Computed values

[DFT-r2SCAN] ruthenium monosilicide (RuSi) (space group No. 221), vacancy-assisted Li migration, occupying the Si lattice site, associated with a missing Si atom: Bader charge of Li (in the lowest state) = 0.84 e, magnetic moment of Li (in the lowest state) = 0 μB, relaxation volume (in the lowest state) = -8.1 Å³, shortest Li-Ru distance (in the lowest state) = 2.57 Å, shortest Li-Si distance (in the lowest state) = 2.82 Å
[DFT-r2SCAN] added Li atom in a-W64B20N16, geometry-optimized from the largest cavities, site average (remark: a learned potential made the glass): Bader charge of Li (at rest) = 0.83 e, Bader volume of Li (at rest) = 2.4 Å³, magnetic moment of Li (at rest) = 0 μB, distance from Li to its nearest atom (at rest) = 1.88 Å
[DFT-r2SCAN] VN (space group P-6m2), Li on V's site: Bader charge of Li = 0.86 e, magnetic moment of Li = 0.01 μB, relaxation volume = 0.2 Å³, shortest Li-N distance = 2.13 Å, shortest Li-V distance = 2.57 Å